{"compound": "CaMn2SnO6", "space_group": "R3", "method": "r²SCAN+U and HSE06", "maximum longitudinal piezoelectric modulus e [C/m²]": 1.19, "maximum longitudinal piezoelectric strain coefficient [pC/N]": 7.4, "maximum piezoelectric strain constant in shear [pC/N]": 6.8, "unsigned hydrostatic piezo coefficient dh [pC/N]": 5.5, "maximum longitudinal piezoelectric voltage coefficient g33* [mV m/N]": 58.3, "largest squared thickness coupling factor [%]": 6.1}
{"compound": "Li3AlGeO5", "space_group": "Pna21", "method": "DFT-r2SCAN", "maximum longitudinal piezoelectric modulus e [C/m²]": 1.05, "maximum longitudinal piezoelectric strain coefficient [pC/N]": 9.3, "maximum piezoelectric strain constant in shear [pC/N]": 11.7, "unsigned hydrostatic piezo coefficient dh [pC/N]": 1.2, "maximum longitudinal piezoelectric voltage coefficient g33* [mV m/N]": 126, "largest squared thickness coupling factor [%]": 10.4}
{"compound": "barium dodecahydro-closo-dodecaborate", "space_group": "P31c", "method": "DFT-r2SCAN", "maximum longitudinal piezoelectric modulus e [C/m²]": 0.07, "maximum longitudinal piezoelectric strain coefficient [pC/N]": 4.5, "maximum piezoelectric strain constant in shear [pC/N]": 8.9, "unsigned hydrostatic piezo coefficient dh [pC/N]": 0.1, "maximum longitudinal piezoelectric voltage coefficient g33* [mV m/N]": 115, "largest squared thickness coupling factor [%]": 0.4}
{"compound": "NH4VO(PO4)·H2O", "space_group": "P21", "method": "r²SCAN+U+rVV10 and HSE06", "maximum longitudinal piezoelectric modulus e [C/m²]": 0.38, "maximum longitudinal piezoelectric strain coefficient [pC/N]": 8.6, "maximum piezoelectric strain constant in shear [pC/N]": 19.1, "unsigned hydrostatic piezo coefficient dh [pC/N]": 3.7, "maximum longitudinal piezoelectric voltage coefficient g33* [mV m/N]": 144, "largest squared thickness coupling factor [%]": 3.3}
{"compound": "Sc4O4S3", "space_group": "Amm2", "method": "DFT-r2SCAN", "maximum longitudinal piezoelectric modulus e [C/m²]": 1.39, "maximum longitudinal piezoelectric strain coefficient [pC/N]": 24.0, "maximum piezoelectric strain constant in shear [pC/N]": 62.3, "unsigned hydrostatic piezo coefficient dh [pC/N]": 1.4, "maximum longitudinal piezoelectric voltage coefficient g33* [mV m/N]": 74.5, "largest squared thickness coupling factor [%]": 3.8}
{"compound": "HgAsP", "space_group": "R3m", "method": "r²SCAN+rVV10 and r²SCAN", "maximum longitudinal piezoelectric modulus e [C/m²]": 0.22, "maximum longitudinal piezoelectric strain coefficient [pC/N]": 15.6, "unsigned hydrostatic piezo coefficient dh [pC/N]": 5.9, "maximum longitudinal piezoelectric voltage coefficient g33* [mV m/N]": 133, "largest squared thickness coupling factor [%]": 1.7, "maximum effective transverse piezoelectric stress constant of a clamped thin film [C/m²]": 0.17}
{"compound": "Pr4O4Se3", "space_group": "Amm2", "method": "DFT-r2SCAN", "maximum longitudinal piezoelectric modulus e [C/m²]": 1.03, "unsigned hydrostatic piezo coefficient dh [pC/N]": 0.6, "maximum longitudinal piezoelectric voltage coefficient g33* [mV m/N]": 171, "largest squared thickness coupling factor [%]": 4.1, "k²_max (thickness-shear mode) [%]": 35.9, "maximum effective transverse piezoelectric stress constant of a clamped thin film [C/m²]": 2.29}
{"compound": "La2Ti2O7", "space_group": "Cmc21", "method": "DFT-r2SCAN", "maximum longitudinal piezoelectric modulus e [C/m²]": 5.26, "maximum longitudinal piezoelectric strain coefficient [pC/N]": 43.5, "maximum piezoelectric strain constant in shear [pC/N]": 47.1, "unsigned hydrostatic piezo coefficient dh [pC/N]": 24.5, "maximum longitudinal piezoelectric voltage coefficient g33* [mV m/N]": 70.0, "largest squared thickness coupling factor [%]": 26.6}
{"compound": "Zn2CoO4", "space_group": "P4122", "method": "r²SCAN+U and HSE06", "maximum longitudinal piezoelectric modulus e [C/m²]": 0.00, "maximum longitudinal piezoelectric strain coefficient [pC/N]": 0.0, "maximum piezoelectric strain constant in shear [pC/N]": 0.3, "unsigned hydrostatic piezo coefficient dh [pC/N]": 0.0, "maximum longitudinal piezoelectric voltage coefficient g33* [mV m/N]": 0.0, "largest squared thickness coupling factor [%]": 0.0}
{"compound": "Bi4Te3S3", "space_group": "R3m", "method": "r²SCAN+rVV10 and r²SCAN", "maximum longitudinal piezoelectric modulus e [C/m²]": 0.48, "maximum longitudinal piezoelectric strain coefficient [pC/N]": 15.8, "maximum piezoelectric strain constant in shear [pC/N]": 29.7, "unsigned hydrostatic piezo coefficient dh [pC/N]": 9.6, "maximum longitudinal piezoelectric voltage coefficient g33* [mV m/N]": 74.2, "largest squared thickness coupling factor [%]": 2.4}
{"compound": "Ag2B2Se3S", "space_group": "C2", "method": "DFT-r2SCAN", "maximum longitudinal piezoelectric modulus e [C/m²]": 0.33, "unsigned hydrostatic piezo coefficient dh [pC/N]": 1.5, "largest squared thickness coupling factor [%]": 0.9, "maximum effective transverse piezoelectric stress constant of a clamped thin film [C/m²]": 0.73}
{"compound": "KNdGeS4", "space_group": "P21", "method": "r²SCAN+rVV10 and r²SCAN", "maximum longitudinal piezoelectric modulus e [C/m²]": 0.49, "maximum longitudinal piezoelectric strain coefficient [pC/N]": 8.5, "maximum piezoelectric strain constant in shear [pC/N]": 11.7, "unsigned hydrostatic piezo coefficient dh [pC/N]": 4.8, "maximum longitudinal piezoelectric voltage coefficient g33* [mV m/N]": 82.5, "largest squared thickness coupling factor [%]": 3.8}
{"compound": "CoZrSbO6", "space_group": "P42nm", "method": "r²SCAN+U and HSE06", "maximum longitudinal piezoelectric modulus e [C/m²]": 0.49, "maximum longitudinal piezoelectric strain coefficient [pC/N]": 2.1, "maximum piezoelectric strain constant in shear [pC/N]": 4.4, "unsigned hydrostatic piezo coefficient dh [pC/N]": 1.7, "maximum longitudinal piezoelectric voltage coefficient g33* [mV m/N]": 8.2, "largest squared thickness coupling factor [%]": 0.3}
{"compound": "ZnAl2Te2Se2", "space_group": "P1", "method": "r²SCAN+rVV10 and r²SCAN", "maximum longitudinal piezoelectric modulus e [C/m²]": 0.14, "maximum longitudinal piezoelectric strain coefficient [pC/N]": 1.7, "maximum piezoelectric strain constant in shear [pC/N]": 3.0, "unsigned hydrostatic piezo coefficient dh [pC/N]": 0.7, "maximum longitudinal piezoelectric voltage coefficient g33* [mV m/N]": 21.6, "largest squared thickness coupling factor [%]": 0.3}
{"compound": "MgNiP2O7", "space_group": "C2", "method": "PBEsol+U", "maximum longitudinal piezoelectric modulus e [C/m²]": 0.27, "maximum longitudinal piezoelectric strain coefficient [pC/N]": 3.5, "maximum piezoelectric strain constant in shear [pC/N]": 9.5, "unsigned hydrostatic piezo coefficient dh [pC/N]": 0.6, "maximum longitudinal piezoelectric voltage coefficient g33* [mV m/N]": 41.3, "largest squared thickness coupling factor [%]": 0.4}
{"compound": "Ca2Si5N8", "space_group": "Cc", "method": "DFT-r2SCAN", "maximum longitudinal piezoelectric modulus e [C/m²]": 0.30, "maximum longitudinal piezoelectric strain coefficient [pC/N]": 1.2, "maximum piezoelectric strain constant in shear [pC/N]": 1.2, "unsigned hydrostatic piezo coefficient dh [pC/N]": 1.1, "maximum longitudinal piezoelectric voltage coefficient g33* [mV m/N]": 9.1, "largest squared thickness coupling factor [%]": 0.3}
{"compound": "Y2Be2SiO7", "space_group": "P-421m", "method": "DFT-r2SCAN", "maximum longitudinal piezoelectric modulus e [C/m²]": 0.52, "maximum longitudinal piezoelectric strain coefficient [pC/N]": 2.9, "maximum piezoelectric strain constant in shear [pC/N]": 6.0, "unsigned hydrostatic piezo coefficient dh [pC/N]": 0.0, "maximum longitudinal piezoelectric voltage coefficient g33* [mV m/N]": 30.1, "largest squared thickness coupling factor [%]": 1.0}
{"compound": "ScAlN2", "space_group": "Pmc21", "method": "DFT-r2SCAN", "maximum longitudinal piezoelectric modulus e [C/m²]": 3.20, "maximum longitudinal piezoelectric strain coefficient [pC/N]": 70.4, "maximum piezoelectric strain constant in shear [pC/N]": 78.1, "unsigned hydrostatic piezo coefficient dh [pC/N]": 21.4, "maximum longitudinal piezoelectric voltage coefficient g33* [mV m/N]": 175, "largest squared thickness coupling factor [%]": 34.1}
{"compound": "La3CuSiSe7", "space_group": "P63", "method": "r²SCAN+rVV10 and r²SCAN", "maximum longitudinal piezoelectric modulus e [C/m²]": 0.48, "maximum longitudinal piezoelectric strain coefficient [pC/N]": 10.5, "maximum piezoelectric strain constant in shear [pC/N]": 14.1, "unsigned hydrostatic piezo coefficient dh [pC/N]": 1.6, "maximum longitudinal piezoelectric voltage coefficient g33* [mV m/N]": 70.7, "largest squared thickness coupling factor [%]": 1.8}
{"compound": "ordered In0.5Al0.5Sb", "space_group": "R3m", "method": "r²SCAN+rVV10 and r²SCAN", "maximum longitudinal piezoelectric modulus e [C/m²]": 0.12, "maximum longitudinal piezoelectric strain coefficient [pC/N]": 1.7, "maximum piezoelectric strain constant in shear [pC/N]": 3.0, "unsigned hydrostatic piezo coefficient dh [pC/N]": 0.1, "maximum longitudinal piezoelectric voltage coefficient g33* [mV m/N]": 13.8, "largest squared thickness coupling factor [%]": 0.1}
{"compound": "calcium zinc arsenate hydroxide", "space_group": "P212121", "method": "DFT-r2SCAN", "maximum longitudinal piezoelectric modulus e [C/m²]": 0.10, "maximum longitudinal piezoelectric strain coefficient [pC/N]": 1.1, "maximum piezoelectric strain constant in shear [pC/N]": 2.9, "unsigned hydrostatic piezo coefficient dh [pC/N]": 0.0, "maximum longitudinal piezoelectric voltage coefficient g33* [mV m/N]": 11.7, "largest squared thickness coupling factor [%]": 0.1}
{"compound": "Cu2ZnSiTe2S2", "space_group": "Fmm2", "method": "DFT-r2SCAN", "maximum longitudinal piezoelectric modulus e [C/m²]": 0.19, "maximum longitudinal piezoelectric strain coefficient [pC/N]": 2.2, "maximum piezoelectric strain constant in shear [pC/N]": 2.2, "unsigned hydrostatic piezo coefficient dh [pC/N]": 1.8, "maximum longitudinal piezoelectric voltage coefficient g33* [mV m/N]": 23.8, "largest squared thickness coupling factor [%]": 0.4}
{"compound": "zinc(II) sulfide", "space_group": "P3m1", "method": "DFT-r2SCAN", "maximum longitudinal piezoelectric modulus e [C/m²]": 0.16, "maximum longitudinal piezoelectric strain coefficient [pC/N]": 1.6, "maximum piezoelectric strain constant in shear [pC/N]": 2.7, "unsigned hydrostatic piezo coefficient dh [pC/N]": 0.0, "maximum longitudinal piezoelectric voltage coefficient g33* [mV m/N]": 20.6, "largest squared thickness coupling factor [%]": 0.2}
{"compound": "Al2Sn2S5", "space_group": "Pna21", "method": "DFT-r2SCAN", "maximum longitudinal piezoelectric modulus e [C/m²]": 0.78, "maximum longitudinal piezoelectric strain coefficient [pC/N]": 19.9, "maximum piezoelectric strain constant in shear [pC/N]": 24.2, "unsigned hydrostatic piezo coefficient dh [pC/N]": 6.2, "maximum longitudinal piezoelectric voltage coefficient g33* [mV m/N]": 93.6, "largest squared thickness coupling factor [%]": 5.9}